Computed values

At the PBEsol on r2SCAN geometries level, Hf migration by the vacancy mechanism in Mo3Si (Pm-3n) (on Mo's site, paired with a vacancy of Mo, rich limits set by the pure elements or spontaneous vacancies, ignoring other compounds) (remark: the same calculation in r2SCAN missed its lab check; diffusion in real samples may be far faster) shows a diffusion activation energy at the equilibrium vacancy concentration under Mo-rich conditions of 5.40 eV and a diffusion activation energy at the equilibrium vacancy concentration under Si-rich conditions of 4.91 eV. At the optB86b-vdW on r2SCAN geometries level, vanadium diffusion via vacancies in AlTa2C (P6_3/mmc) (substitutional on the Al site, paired with V_Al) (remark: the same calculation in r2SCAN missed its lab check; diffusion in real samples may be far faster) shows an activation energy for diffusion including the vacancy formation energy relative to bulk aluminum of 4.08 eV. According to PBEsol on r2SCAN geometries, La migration by the vacancy mechanism in W (Pm-3n) (on W's site, paired with a vacancy of W) (remark: the same calculation in r2SCAN missed its lab check on differences between solutes) has a diffusion activation energy at the equilibrium vacancy concentration of 5.23 eV and a Q at fixed vacancy concentration of 1.48 eV. According to PBEsol on r2SCAN geometries, osmium diffusion via vacancies in zirconium disilicide (Cmcm) (on Zr's site, paired with a Zr vacancy, axes c < a < b, rich limits from the pure elements or spontaneous vacancy formation, competing phases ignored) (remark: the same calculation in r2SCAN missed its lab check; an upper bound; diffusion in real samples may be far faster) has a diffusion activation energy at the equilibrium vacancy concentration under Zr-rich conditions of 7.11 eV and a diffusion activation energy at the equilibrium vacancy concentration under Si-rich conditions of 4.83 eV. According to RPBE on r2SCAN geometries, indium diffusion via vacancies in Al3Ni2 (P-3m1) (solute In substituted for Ni plus an Ni vacancy as the starting pair, whose minimum-energy configuration has In on the Al site, rich conditions bounded by the pure elements or by vacancies forming spontaneously, ignoring competing phases) (remark: the same calculation in r2SCAN missed its lab check; an upper bound; diffusion in real samples may be far faster) has a diffusion activation energy at the equilibrium vacancy concentration under Ni-rich conditions of 3.33 eV and a diffusion activation energy at the equilibrium vacancy concentration under Al-rich conditions of 1.85 eV. According to r²SCAN, iron diffusion via vacancies in TiRu (Pm-3m) (substitutional on the Ru site, paired with a Ru vacancy, chemical potentials limited by the elemental phases or spontaneous vacancy formation, competing compounds neglected) (remark: this method missed its lab check; an upper bound; diffusion in real samples may be far faster) has a diffusion activation energy at the equilibrium vacancy concentration under Ru-rich conditions of 7.10 eV and a diffusion activation energy at the equilibrium vacancy concentration under Ti-rich conditions of 5.41 eV. At the RPBE on r2SCAN geometries level, rhenium diffusion via vacancies in Al3Ru2 (I4/mmm) (substitutional on the Ru site, paired with a Ru vacancy, chemical potentials limited by the elemental phases or spontaneous vacancy formation, competing compounds neglected) (remark: the same calculation in r2SCAN missed its lab check; diffusion in real samples may be far faster) shows a diffusion activation energy at the equilibrium vacancy concentration under Ru-rich conditions of 4.90 eV and a diffusion activation energy at the equilibrium vacancy concentration under Al-rich conditions of 3.21 eV. At the optB86b-vdW on r2SCAN geometries level, zirconium diffusion via vacancies in tungsten carbide (P-6m2) (substitutional on the W site, paired with a W vacancy, chemical potentials limited by the elemental phases or spontaneous vacancy formation, competing compounds neglected) (remark: the same calculation in r2SCAN missed its lab check; may not be converged with the cell's size; diffusion in real samples may be far faster) shows a diffusion activation energy at the equilibrium vacancy concentration under W-rich conditions of 9.82 eV and a diffusion activation energy at the equilibrium vacancy concentration under C-rich conditions of 9.33 eV. According to r²SCAN, Sb migration by the vacancy mechanism in Al (Fm-3m) (on Al's site, paired with a vacancy of Al) (remark: this method missed its lab check on differences between solutes) has a diffusion activation energy at the equilibrium vacancy concentration of 1.17 eV and a Q at fixed vacancy concentration of 0.44 eV. At the PBEsol on r2SCAN geometries level, germanium diffusion via vacancies in ditantalum nitride (P-31m) (substitutional on the Ta site, paired with a Ta vacancy, chemical potentials limited by the elemental phases or spontaneous vacancy formation, competing compounds neglected) (remark: the same calculation in r2SCAN missed its lab check; diffusion in real samples may be far faster) shows a diffusion activation energy at the equilibrium vacancy concentration under Ta-rich conditions of 5.62 eV and a diffusion activation energy at the equilibrium vacancy concentration under N-rich conditions of 4.04 eV.